Simulation summary

Task: estimate the GGA-PBE result for ZrTa₃Si₂Ge₂ in Fmmm.
Answer: average distance from Ta to its 4 nearest neighbors 2.654 Å